Simulation summary

Formula; Symmetry; Theory; Result
SrIrSi; P213; DFT (r2SCAN); "Ir quadrupolar coupling magnitude 511 MHz; highest-frequency Ir NQR line 256 MHz"
manganese iridium phosphide MnIrP; Pnma; DFT (r2SCAN); "Ir quadrupolar coupling magnitude 166 MHz; highest-frequency Ir NQR line 83.4 MHz"
HfIr2Pt; P4/mmm; DFT (r2SCAN); "Ir quadrupolar coupling magnitude 101 MHz; highest-frequency Ir NQR line 51.4 MHz; electric field gradient (EFG) V_zz at platinum nuclei -1.95 ×10²¹ V/m²; η_Q(Pt) 0.00"
La-Co-Pd compound La8CoPd2; C2/m; DFT (r2SCAN); "Pd quadrupolar coupling magnitude 153 MHz; highest-frequency Pd NQR line 45.0 MHz"
Ca2Ir3Ga; R-3m; DFT (r2SCAN); "Ir quadrupolar coupling magnitude 520 MHz; highest-frequency Ir NQR line 263 MHz"
Ba-Ir-Cu-Ga compound Ba2IrCuGa6; R-3m; DFT (r2SCAN); "Ir quadrupolar coupling magnitude 170 MHz; highest-frequency Ir NQR line 85.0 MHz"
Ba2Au2In; Cmmm; DFT (r2SCAN); "Au quadrupolar coupling magnitude 377 MHz; highest-frequency Au NQR line 199 MHz"
Ca-Ir-Al compound CaIr2Al2; P4/mbm; DFT (r2SCAN); "Ir quadrupolar coupling magnitude 713 MHz; highest-frequency Ir NQR line 363 MHz"
Ir-Au-Sn compound IrAu2Sn4; C2/m; DFT (r2SCAN); "Au quadrupolar coupling magnitude 270 MHz; highest-frequency Au NQR line 136 MHz"
Sc-Pd-Pt-Au compound ScPdPtAu; I-4m2; DFT (r2SCAN); "Au quadrupolar coupling magnitude 310 MHz; highest-frequency Au NQR line 155 MHz"
Sr-Au-Zn compound SrAu2Zn3; P6/mmm; DFT (r2SCAN); "Au quadrupolar coupling magnitude 168 MHz; highest-frequency Au NQR line 84.0 MHz"
barium gold silicide BaAu6Si; R-3m; DFT (r2SCAN); "Au quadrupolar coupling magnitude 207 MHz; highest-frequency Au NQR line 109 MHz"
Ni-Pt-Au compound Ni2Pt9Au; P4/mmm; DFT (r2SCAN); "Au quadrupolar coupling magnitude 30.6 MHz; highest-frequency Au NQR line 15.3 MHz"
silver lead gold chloride Ag2PbAuCl6; P-1; r2SCAN+rVV10; "Au quadrupolar coupling magnitude 49.6 MHz; highest-frequency Au NQR line 28.6 MHz"
Ba2Pt3AuSi4; P-4m2; DFT (r2SCAN); "Au quadrupolar coupling magnitude 93.2 MHz; highest-frequency Au NQR line 46.6 MHz"
Ba-Ir-In compound BaIrIn2; Cmcm; DFT (r2SCAN); "Ir quadrupolar coupling magnitude 414 MHz; highest-frequency Ir NQR line 209 MHz"
thallium bismuth gold chloride Tl2BiAuCl6; P1; r2SCAN+rVV10; "Au quadrupolar coupling magnitude 453 MHz; highest-frequency Au NQR line 228 MHz"
barium gold zinc phosphide BaAuZn2P; I4mm; DFT (r2SCAN); "Au quadrupolar coupling magnitude 131 MHz; highest-frequency Au NQR line 65.7 MHz"
Hf-Pd-Au compound HfPd6Au2; C2/m; DFT (r2SCAN); "Au quadrupolar coupling magnitude 142 MHz; highest-frequency Au NQR line 71.0 MHz"
calcium gold germanide CaAu2Ge; Cmcm; DFT (r2SCAN); "Au quadrupolar coupling magnitude 197 MHz; highest-frequency Au NQR line 99.9 MHz"
Ba3ZnIn; P21/c; DFT (r2SCAN); "In quadrupolar coupling magnitude 107 MHz; highest-frequency In NQR line 16.3 MHz"
CuHgZnF6; C2/c; r2SCAN+U; "Hg quadrupolar coupling magnitude 210 MHz; highest-frequency Hg NQR line 105 MHz"
strontium gold zinc germanide SrAuZn2Ge; I4mm; DFT (r2SCAN); "Au quadrupolar coupling magnitude 170 MHz; highest-frequency Au NQR line 85.2 MHz"
Ca-Hf-Pt-Ga compound Ca2HfPt4Ga3; P-4m2; DFT (r2SCAN); "Hf quadrupolar coupling magnitude 543 MHz; highest-frequency Hf NQR line 116 MHz"
MnNi6Ir2; P-1; DFT (r2SCAN); "Ir quadrupolar coupling magnitude 66.5 MHz; highest-frequency Ir NQR line 37.0 MHz"
Sr-Au-Ga compound Sr2Au2Ga; C2/c; DFT (r2SCAN); "Au quadrupolar coupling magnitude 414 MHz; highest-frequency Au NQR line 209 MHz"
Ba5In2Bi; I4/mcm; DFT (r2SCAN); "Bi quadrupolar coupling magnitude 76.9 MHz; highest-frequency Bi NQR line 12.8 MHz"
sodium strontium mercury antimonide Na2SrHgSb2; Pmc21; r2SCAN+rVV10; "Hg quadrupolar coupling magnitude 120 MHz; highest-frequency Hg NQR line 68.9 MHz"
Ru-Ir-Zn compound RuIrZn; I4mm; DFT (r2SCAN); "Ir quadrupolar coupling magnitude 16.5 MHz; highest-frequency Ir NQR line 8.25 MHz"
Pd-Au-Sn compound PdAuSn4; P21/c; DFT (r2SCAN); "Au quadrupolar coupling magnitude 237 MHz; highest-frequency Au NQR line 123 MHz"
Ca-Ir-Bi compound CaIrBi2; P4/nmm; r2SCAN+rVV10; "Ir quadrupolar coupling magnitude 125 MHz; highest-frequency Ir NQR line 62.6 MHz"
Ca-Au-Ga-Al compound CaAuGa2Al; Imm2; DFT (r2SCAN); "Au quadrupolar coupling magnitude 243 MHz; highest-frequency Au NQR line 122 MHz"